Computed values

a-InGaZnO4 (cooling rate 270 K/ps), O atom (bonded to 3 In and 1 Zn; 2.53 Å from the defect) at an O vacancy holding two H (charge 0; as two H on metals; the missing O was bonded to 2 In and 1 Ga; nearest metals Ga at 1.8 Å, In at 2.3 Å, Zn at 2.8 Å, In at 2.9 Å and Zn at 3.5 Å)
functional: r2SCAN
remark: not checked against measurements; a learned potential made the glass; includes a lasting rearrangement of the glass; with the core hole its sign may differ
initial-state O 1s core-level binding energy shift relative to the O average in the defect-free film: 0.14 eV
initial-state ΔBE(O 1s) vs. the same atom without the defect: -0.29 eV